DFT results

According to r2SCAN, Au2Ti5C3 [R-3m] has an enthalpy of formation of -0.8 eV atom⁻¹.